Crystal	Space group	System	Theory	Remark	Result
titanium adatom on free-standing single-layer 1T-ZrSe2	-	-	dielectric-dependent range-separated hybrid r2SCAN	its spin or shape changed in this method; such values missed their lab check	(−/2−) defect level above the top of the valence band 1.72 eV; (−/2−) defect level below the bottom of the conduction band 0.10 eV; defect level ε(-1/-2) with respect to the vacuum level -4.78 eV
gas-phase reaction MoH2Cp2 + Si(OH)(OSiH3)3 → MoH(OSi(OSiH3)3)Cp2 + H2	-	second reactant: a molecular model of a lone silanol; surface modeled: silica	ωB97X-D3(BJ)	-	S(TS) − S(separated reactants) at 298 K and 1 bar on the singlet spin surface -198.6 J/(mol K); ΔE_ZPE (singlet TS minus separated reactants) -6.6 kJ mol⁻¹
gas-phase reaction Sn(NEtMe)4 + H2O → Sn(NEtMe)3(OH) + HNEtMe	-	-	ωB97M-V//PBE0-D3(BJ)	not checked against measurements	enthalpy of reaction at 298 K -30.2 kJ mol⁻¹; reaction Gibbs free energy at 298 K and 1 bar -42 kJ mol⁻¹; reaction Gibbs free energy at 500 K and 1 bar -52 kJ mol⁻¹; reaction Gibbs free energy at 700 K and 1 bar -61 kJ mol⁻¹
Ru2B3	P63/mmc, #194	-	r2SCAN	not checked against measurements	combined area of the spin-up and spin-down Fermi surfaces 20.7 Å⁻²; average Fermi velocity 7.26 ×10⁵ m/s; g(EF), electronic density of states per atom at the Fermi level 0.186 states/(eV atom)
polar orthorhombic (Pca21) Hf0.5Zr0.5O2 with Y on 3.12% of the cation sites and Ta on 3.12% of the cation sites	-	stress-free, one quasi-random Hf15Zr15YTaO64 cell, single domain, axis 1 the long one and 3 along the polarization as counted from fluorite	HSE06	not checked against measurements	d33 -1.7 pm/V; d31 -4.7 pm/V; d32 -1.8 pm/V; d15 -3.9 pm/V; d24 6.3 pm/V; d33,f piezo coefficient of a clamped thin film (c-axis direction) -3.47 pm/V
amorphous In-Ga-Zn-O (In:Ga:Zn = 1:3:2)	-	Zn atom (neighbours O at 2.02, 2.07, 2.12, 2.12 and 2.15 Å; nearest metal Zn at 3.02 Å; 4.41 Å from the defect) at interstitial H (charge 0; as H on metal; nearest metals Zn at 1.6 Å, Ga at 2.5 Å, Zn at 2.8 Å, Ga at 3.0 Å and In at 3.2 Å)	r2SCAN	a learned potential made the glass; the structure isn't a minimum in HSE06; this form is never the stable one in HSE06	integrated s spin density within the atom's PAW sphere -0.001 electrons; atomic p spin population (PAW sphere) 0.000 electrons; l = 2 spin population in the atom's PAW augmentation sphere 0.003 electrons
reaction AlCl* → Al* + Cl* on Al-terminated θ-CuAl2(001)	-	-	harmonic transition-state theory on optB88-vdW//rev-vdW-DF2	the same calculation in rev-vdW-DF2 missed its lab check on barriers	200 °C forward rate constant, log10(k/s⁻¹) 11.2; 300 °C forward rate constant, log10(k/s⁻¹) 11.4; 400 °C forward rate constant, log10(k/s⁻¹) 11.6; 300 °C reverse rate constant per site at unit coverages, log10(k/s⁻¹) 8.7; log10 of the reactive sticking probability at 300 °C 0.0
SnO2 anatase	-	no external stress	HSE06 on r2SCAN+rVV10 geometries	the same calculation in r2SCAN+rVV10 missed its lab check	E_rel (rutile reference) 199.1 meV per formula unit
BaSnO3 (perovskite)	-	(001) film at +1% biaxial strain, space group Fmmm, pseudocubic axes a ≤ b	LDA	the same calculation in PBEsol on the r2SCAN+rVV10 structure missed its lab check; its symmetry isn't settled	clamped-ion permittivity ε∞,a 4.88; bb component of the electronic dielectric tensor 4.89; high-frequency dielectric constant along c 4.85
freestanding (111)-oriented cubic fluorite CeO2 (Fm-3m) film 5 cation layers thick	-	51 Å² surface cell, 3 H2O added to each of the top and bottom faces	r2SCAN+rVV10	not checked against measurements; sensitive to the arrangement of H	magnitude of the vacuum-level step across the film 0.43 eV; IP − IP_bare (each from the bulk valence band edge and averaged over both faces) -0.26 eV
elementary step NHNH* → 2NH* on the Rh(211) surface	-	-	rev-vdW-DF2	this method missed its lab check	activation energy from the adsorbed reactant 0.79 eV; TS energy vs. gas-phase reactant -1.87 eV
PdMg3	P63cm, #185	after r2SCAN structural relaxation	HSE06 + Boltzmann transport with a constant mean free path	the same calculation in r2SCAN missed its lab check	ordinary RH at 295 K (H ∥ a, low-field limit, negative if electron-like) 1.09 ×10⁻¹⁰ m³/C; 295 K low-field ordinary Hall coefficient (B along c, electrons negative, holes positive) -1.15 ×10⁻¹⁰ m³/C; direction-averaged initial slope dρ_H/dB of the ordinary Hall resistivity at 295 K (negative if electron-like) 0.341 ×10⁻¹⁰ m³/C
one Pd adatom on pristine θ-TaN(0001) with Ta termination	-	-	r2SCAN+rVV10	this method missed its lab check on barriers; the program warned about an electronic state; the slab's magnetism may be an artefact	Ed (hopping, easiest direction) 0.395 eV
dimer-reconstructed Ge(100)-(2×1) surface with each dimer atom capped by one Cl	-	etch step (*Ge)2GeCl2 → the surface without it + GeCl2(g) (GeCl2 leaving; once the site has reacted with 1 Cl2), 1.28 nm² supercell	RPBE//r2SCAN+rVV10	r2SCAN+rVV10 missed its lab check on barriers; a lower path may exist; includes the strain of a crowded layer	Ea -0.02 eV; Ea,rev (from the adsorbed products) 0.44 eV; overall activation energy with desorption included, taken as the largest climb from any state to a later one 0.00 eV
a-Al2O3 (7.2 OH/nm²)	-	tricarbonyl(trimethylenemethane)ruthenium adsorbed on a full inhibitor layer of acetylacetone (enol) (bound by Hacac + OH* → C5H7O2* + H2O; 3.6 per nm²), less one molecule per cell,, surface cell area 1.11 nm²	ωB97M-V//r2SCAN+rVV10	not checked against measurements; one patch of a glass that a learned potential made; the slab has a lower form	ΔE_ads for the molecularly adsorbed state (negative = stable) -0.52 eV
amorphous phase of InGaZnO4 (270 K/ps quench)	-	O atom (bonded to 1 In, 1 Ga and 1 Zn; 3.66 Å from the defect) at interstitial H (charge +1; as a hydroxyl; nearest metals Zn at 2.3 Å, In at 2.6 Å, Ga at 2.6 Å, Zn at 2.7 Å and In at 3.0 Å)	HSE06 on r2SCAN geometries	such values missed their lab check; a learned potential made the glass	¹⁷O quadrupolar coupling constant C_Q 5.54 MHz